{"formula": "ZnIr2Ca2Ge3", "sg": "Cm, no. 8", "xc": "DFT (r2SCAN)", "elastic constant (C11) [GPa]": 100, "elastic constant (C12) [GPa]": 39.7, "elastic constant (C13) [GPa]": 23.2, "elastic constant (C22) [GPa]": 182, "elastic constant (C23) [GPa]": 90.3, "elastic constant (C33) [GPa]": 100}